First-principles data

At the MS2 level, CrHf7O16 (P1) (remark: the magnetic order is undecided) shows a total magnetic moment per atom of 0.08 μ_B/atom.
According to r2SCAN, the (100) surface of Ti4Ni4Ge7 (I4/mmm) (no spin) has a surface formation energy of 1.48 J/m².
According to HSE06, Ca3Ga2O6 (Pmc21) has a calculated bandgap of 4.58 eV.
At the r2SCAN level, a (101) slab of O₄PTlZn (P2₁) shows a surface formation energy of 0.37 J/m².